Calculations on La2Pd3Zn5 (Ibam) with r2SCAN meta-GGA yield a reflectivity for light of wavelength 450 nm of 52 %, a reflectivity for light of wavelength 550 nm of 62 %, a reflectivity for light of wavelength 633 nm of 65 % and a reflectivity for light of wavelength 650 nm of 66 %.

With r2SCAN meta-GGA, we obtain for CaYPdAg (F-43m) a Ca 3d projected DOS at the Fermi level (states/eV per Ca atom) of 0.41, an Y 4d projected DOS at the Fermi level (states/eV per Y atom) of 1.07, a Pd 4d projected DOS at the Fermi level (states/eV per Pd atom) of 0.15 and an Ag 4d projected DOS at the Fermi level (states/eV per Ag atom) of 0.048.

With r2SCAN meta-GGA, we obtain for Sr2Pd6As (C2/m) an ε″ (interband, 0.5 eV) of 67, an ε″ (interband, 0.75 eV) of 33, an ε″ (interband, 1 eV) of 27, an ε″ (interband, 1.25 eV) of 22, an ε″ (interband, 1.5 eV) of 19 and an ε″ (interband, 2 eV) of 13.

Calculations on BaLa4Mn5O15 (C2/m) with HSE06 hybrid DFT yield a calculated single-spin-channel band gap of 4.60 eV.

Calculations on TeSe3O9 (Cc) with r2SCAN meta-GGA yield a B0 of 22 GPa.

Calculations on Y2HfPt3Si4 (P-4m2) with r2SCAN meta-GGA yield an ε′(633 nm) of 4.3 and an absorptive part ε2 of the complex permittivity for 633 nm light of 19.

With r2SCAN+U, we obtain for NaPbVF6 (P-31c) an absolute difference between majority- and minority-spin VBM energies of 2.11 eV and a CBM offset between the two spin channels of 1.20 eV.

Calculations on FrYS4 (P4/nbm) with r2SCAN+rVV10 yield a calculated minimum direct band gap of 1.39 eV, a calculated band gap in the presence of spin-orbit coupling of 1.36 eV and a calculated spin-orbit-corrected direct band-gap energy of 1.40 eV.

Calculations on Ca6Pb2NF (Fm-3m) with r2SCAN meta-GGA yield a convex hull distance ΔE_hull of 0.0 meV per atom, an E_coh per atom of 3.78 eV atom⁻¹, a calculated density of 4.81 g/cm^3 and a SOC-corrected formation energy of -1.409 eV atom⁻¹.

With r2SCAN meta-GGA, we obtain for UB2C (Pmma) an avg. Bader charge (U) of 1.81 e, an avg. Bader charge (B) of 0.26 e and an avg. Bader charge (C) of -2.34 e.

With r2SCAN meta-GGA, we obtain for TiV2Pd (Ama2) a B0 of 147 GPa.

Calculations on Nb3AlC2 (P63/mmc) with r2SCAN meta-GGA yield a small-sphere absorption in water over the 400–700 nm range of 11 μm²/μm³ and a small-sphere absorption in water over the 700–1350 nm range of 2.9 μm²/μm³.